Calculated properties

When the As-Ga pair (As_Si–Ga_Si) in alpha-quartz SiO₂ (minimum-energy configuration at every charge state) is calculated with DD-r2SCAN (remark: not checked against measurements), the charge-state transition level (+/0) referenced to the VBM is 2.25 eV, the ∂(ε(+1/0) − E_VBM)/∂P is 18 meV/GPa and the pressure coefficient of the depth of the (+1/0) charge transition level below the conduction band edge is 111 meV/GPa.

We ran G0W0@r2SCAN + r2SCAN relaxation energies on substitutional Pb on the Al site in rhombohedral AlF₃ (remark: spin-orbit coupling matters here, and is left out; the host's gap may be too narrow; not converged with the cell's size; not checked against measurements) and found that its charge-state transition level (+/0) referenced to the VBM is 5.83 eV and its charge-state transition level (0/-) referenced to the VBM is 6.51 eV.

We ran r2SCAN with HSE06 band edges on Au on Si's site in HfSiO4 in I41/amd (remark: spin-orbit coupling matters here, and is left out; less sure for a partly filled d or f shell; the host's gap may be too narrow) and found that its charge-state transition level (2-/3-) referenced to the VBM is 4.30 eV and its charge-state transition level (2-/3-) under the CBM is 2.95 eV.

We ran DD-r2SCAN on the Ge-vacancy pair (Ge_Al–V_O) in α-Al₂O₃ (N↑ − N↓ equivalent to 1 μB at q = +2 and 0 μB at q = +1) (remark: one charge is never the lowest (negative U)) and found that its charge-state transition level (2+/+) referenced to the VBM is 3.44 eV and its charge-state transition level (2+/+) under the CBM is 6.71 eV.

We ran DD-RSH-CAM on substitutional Ce on the Zr site in ordered Hf₀.₅Zr₀.₅O₂ in Cmmm (remark: not converged with the cell's size; less sure for a partly filled d or f shell; the carriers may be the host's own; a charge may not be stable; not checked against measurements) and found that its charge-state transition level (+/0) referenced to the VBM is 0.97 eV and its charge-state transition level (+/0) under the CBM is 5.55 eV.

When O on S's site in Ge4SeS3 in P-1 (an ordered alloy, on the 2i site with 3 Ge neighbours at a mean 2.43 Å) is calculated with r2SCAN+rVV10 with HSE06 band edges (remark: a charge may not be stable), the charge-state transition level (0/2-) referenced to the VBM is 1.46 eV and the charge-state transition level (0/2-) under the CBM is 0.16 eV.

We ran r2SCAN with HSE06 band edges on an interstitial Au atom in ferroelectric TaLiO₃ (remark: a lower state may be missing; spin-orbit coupling matters here, and is left out; less sure for a partly filled d or f shell; a charge may not be stable; the host's gap is unsure; the guest may have taken a host atom's site) and found that its charge-state transition level (3+/2+) referenced to the VBM is 2.14 eV, its charge-state transition level (3+/2+) under the CBM is 3.30 eV, its charge-state transition level (2+/+) referenced to the VBM is 2.20 eV and its charge-state transition level (2+/+) under the CBM is 3.23 eV.

When adsorbed Si atom (Si_ad) on free-standing monolayer 1T-SnS₂ is calculated with rev-vdW-DF2 (remark: the adatom has sunk in, nearly as a split interstitial; the same atoms are lower as another defect; such values missed their lab check), the charge-state transition level (-/2-) referenced to the VBM is 2.20 eV, the charge-state transition level (-/2-) under the CBM is -0.71 eV and the ε(-1/-2) vs. vacuum is -4.75 eV.

We ran dielectric-dependent range-separated hybrid r2SCAN on Ti_ads on free-standing monolayer puckered SnSe (remark: the same atoms are lower as another defect; an unsure charge correction; such values missed their lab check) and found that its charge-state transition level (2+/+) referenced to the VBM is 0.88 eV, its charge-state transition level (2+/+) under the CBM is 1.31 eV, its ε(+2/+1) vs. vacuum is -4.20 eV, its charge-state transition level (-/2-) referenced to the VBM is 1.85 eV, its charge-state transition level (-/2-) under the CBM is 0.34 eV and its ε(-1/-2) vs. vacuum is -3.23 eV.

When substitutional W on the Sb site in stibnite Sb₂S₃ in Pnma (4c Wyckoff site, 5 S neighbors, mean distance 2.70 Å) is calculated with DD-RSH-CAM (remark: spin-orbit coupling matters here, and is left out; less sure for a partly filled d or f shell; a charge may not be stable), the charge-state transition level (3+/2+) referenced to the VBM is 0.68 eV, the charge-state transition level (3+/2+) under the CBM is 1.13 eV, the charge-state transition level (2+/+) referenced to the VBM is 0.85 eV, the charge-state transition level (2+/+) under the CBM is 0.96 eV, the charge-state transition level (+/0) referenced to the VBM is 1.01 eV and the charge-state transition level (+/0) under the CBM is 0.80 eV.

When interstitial K in rhombohedral Bi2Te3 in R-3m is calculated with r2SCAN+rVV10 with HSE06 band edges + a hydrogenic model with r2SCAN's band mass (remark: a lower state may be missing; spin-orbit coupling matters here, and is left out; this method missed its lab check), the charge-state transition level (+/0) referenced to the VBM is 0.84 eV and the charge-state transition level (+/0) under the CBM is 0.00 eV.

When interstitial Ru in amorphous GeSe (averaged over the lowest-energy site in each cell) is calculated with r2SCAN (remark: not checked against measurements; a learned potential made the glass; a charge between them is left out, as it didn't stay on the guest), the charge-state transition level (2+/0) referenced to the VBM is 0.19 eV.

When Ta on W's site in free-standing monolayer WSe2 (2H) under 4% biaxial tension is calculated with rev-vdW-DF2 (remark: such values missed their lab check), the charge-state transition level (+/0) referenced to the VBM is -0.26 eV, the charge-state transition level (+/0) under the CBM is 1.35 eV, the ε(+1/0) vs. vacuum is -5.68 eV, the charge-state transition level (0/-) referenced to the VBM is 0.44 eV, the charge-state transition level (0/-) under the CBM is 0.65 eV and the ε(0/-1) vs. vacuum is -4.98 eV.

When substitutional Nb on the In site in ordered In₀.₇₅Al₀.₂₅As in P4̄3m (chemically ordered alloy) is calculated with G0W0@r2SCAN + r2SCAN+rVV10 relaxation energies (remark: spin-orbit coupling matters here, and is left out; less sure for a partly filled d or f shell; a charge may not be stable; not converged with the cell's size; not checked against measurements), the charge-state transition level (2+/+) referenced to the VBM is 0.33 eV.

We ran r2SCAN with HSE06 band edges on P on Se's site in MgZn3Se4 in P-43m (an ordered alloy) (remark: a charge may not be stable; may be too deep; the host's gap may be too narrow; this method missed its lab check) and found that its charge-state transition level (2+/+) referenced to the VBM is 0.01 eV and its charge-state transition level (2+/+) under the CBM is 2.62 eV.

When substitutional Re on the In site in zinc-blende InP (N↑ − N↓ equivalent to 1 μB at q = +1 and 0 μB at q = 0) is calculated with HISS (remark: this method missed its lab check), the charge-state transition level (+/0) referenced to the VBM is 0.69 eV and the charge-state transition level (+/0) under the CBM is 1.04 eV.

We ran r2SCAN+rVV10 on r2SCAN geometries on interstitial In in amorphous CaMgSi₂O₆ (averaged over the lowest-energy site in each cell) (remark: not checked against measurements; a learned potential made the glass) and found that its charge-state transition level (3+/+) referenced to the VBM is 2.05 eV and its charge-state transition level (+/0) referenced to the VBM is 4.11 eV.

When an interstitial Ag atom in orthorhombic Ta₃N₅ is calculated with r2SCAN with HSE06 band edges (remark: a lower state may be missing; less sure for a partly filled d or f shell; a charge may not be stable), the charge-state transition level (3+/+) referenced to the VBM is 0.17 eV and the charge-state transition level (3+/+) under the CBM is 2.10 eV.

We ran DD-RSH-CAM on an interstitial As atom in ordered Mg₀.₇₅Cd₀.₂₅Te in P4̄3m (chemically ordered alloy) (remark: a lower state may be missing; the guest may have taken a host atom's site; spin-orbit coupling matters here, and is left out; this method missed its lab check) and found that its charge-state transition level (3+/+) referenced to the VBM is 0.69 eV and its charge-state transition level (3+/+) under the CBM is 2.67 eV.

We ran HSE06 on a vacancy of Ge next to interstitial H in zinc-blende SiGe in F-43m (an ordered alloy, net spin 0 μB at charge -1 and 1 μB at charge -2) (remark: the same atoms are lower as another defect; the spin is unsure) and found that its charge-state transition level (-/2-) referenced to the VBM is 0.98 eV and its charge-state transition level (-/2-) under the CBM is 0.11 eV.

When the B-vacancy pair (B_Ga–V_N) in wurtzite GaN in P6₃mc (N↑ − N↓ equivalent to 0 μB at q = +3 and 1 μB at q = +2) is calculated with HSE06 (remark: one charge is never the lowest (negative U)), the charge-state transition level (3+/2+) referenced to the VBM is 0.89 eV and the charge-state transition level (3+/2+) under the CBM is 2.32 eV.

When Cr on Al's site in rhombohedral LaAlO3 in R-3c (net spin 1 μB at charge +2 and 2 μB at charge +1) is calculated with HISS (remark: this method missed its lab check), the charge-state transition level (2+/+) referenced to the VBM is 0.41 eV and the charge-state transition level (2+/+) under the CBM is 5.75 eV.

We ran r2SCAN on O at an interstitial site in amorphous In-Ga-Zn oxide (In:Ga:Zn = 1:3:6 at. ratio) (at a site where it rests at charge 0 as a peroxide ion, with O bonded to Ga at 1.94 Å, Ga at 1.97 Å, Zn at 2.35 Å, and O bonded to Zn at 2.06 Å, Zn at 2.32 Å, Zn at 2.49 Å) (remark: a learned potential made the glass; not checked against measurements, and a related check on crystals missed; one site in one model; the holes would rather be in the valence band) and found that its charge-state transition level (0/2-) referenced to the VBM is -0.07 eV.

We ran DD-r2SCAN on the Mg-O pair (Mg_C–O_C) in diamond (C) (minimum-energy configuration at every charge state) (remark: the spin is unsure) and found that its charge-state transition level (0/-) referenced to the VBM is 2.31 eV, its ∂(ε(0/-1) − E_VBM)/∂P is 2 meV/GPa and its pressure coefficient of the depth of the (0/-1) charge transition level below the conduction band edge is 4 meV/GPa.